| Formula | System | Theory | Remark | ⁶⁷Zn quadrupolar coupling constant C_Q [MHz] |
|---|---|---|---|---|
| InGaZnO4 in a low-density amorphous state at 4.75 g/cm³ | Zn atom (bonded to 4 O and 1 H; to 5 O without the defect; 2.08 Å from the defect) at an O vacancy holding one H (charge -1; as H on metal; the missing O was bonded to 2 In, 1 Ga and 1 Zn; nearest metals Zn at 2.1 Å, Ga at 2.2 Å, In at 2.6 Å, Ga at 3.2 Å and In at 3.2 Å) | LAK on r2SCAN geometries | such values missed their lab check; a learned potential made the glass; it may ionize in a larger cell; metals trap two of the electrons, and in HSE06 such forms are almost never as stable as charge +1; includes a lasting rearrangement of the glass | 17.9 |